First-principles data

rhombohedral Cd6HgS3Te4 (R3m, #160)
functional: HSE06 hybrid DFT
calculated band gap: 0.50 eV

cubic Ta-Ru-Co-Ga compound TaRuCoGa (F-43m, #216)
functional: HSE03
calculated band gap: 0.00 eV

tetragonal Ba2SrSn2O7 (barium strontium tin oxide) (I4/mmm, #139)
functional: r2SCAN meta-GGA
calculated band gap: 2.83 eV

orthorhombic zinc silicon diphosphide (ZnSiP2) (Aem2, #39)
functional: B1WC
calculated band gap: 0.96 eV
lab value: ZnSiP2 (I-42d): band gap 2.13 eV (77 K, pseudodirect, possibly indirect or defect-related; E perpendicular to c, absorption)

NiAs-type aluminium arsenide (P63/mmc, #194), uniaxial strain ε = -1% along [0001]
functional: TPSS
calculated band gap: 0.00 eV
lab value: unstrained AlAs (phase not stated): band gap 2.23 eV (4 K, indirect)

trigonal Nb-Mo-Ni compound Nb4Mo3Ni2 (P-3m1, #164), uniaxial [1-100] strain of -2.25%, laterally clamped
functional: DFT-LDA
calculated band gap: 0.00 eV

tetragonal moly disilicide (MoSi2) (P4/mmm, #123)
functional: HSE06 hybrid DFT
calculated band gap: 0.00 eV

trigonal In4Al2P5As (P3m1, #156), (0001) biaxial strain, ε = -1.6%
functional: HSE06 hybrid DFT
calculated band gap: 1.55 eV

triclinic YBrClI (P-1, #2)
functional: RS-DDH
calculated band gap: 4.23 eV

orthorhombic diindium selenide (In2Se) (Fmm2, #42), with the lattice vectors of In2Te
functional: rSCAN
calculated band gap: 0.00 eV

tetragonal Co-Ni-Ga compound CoNi2Ga (P4/mmm, #123), (001) biaxial strain, ε = -1%
functional: LDA (VWN)
calculated band gap: 0.00 eV

rhombohedral PbBi2S4 (lead bismuth sulfide) (R-3m, #166), (0001) biaxial strain, ε = -3%
functional: DD-RSH-CAM
calculated band gap: 1.40 eV